Calculated properties

| crystal | space group | system | theory | work function [eV] |
|---|---|---|---|---|
| (10-11)-oriented intermetallic AuAg<sub>2</sub> surface | P-3m1, no. 164 | t<sub>film</sub> = 7.2 Å | PBEsol | 4.84 |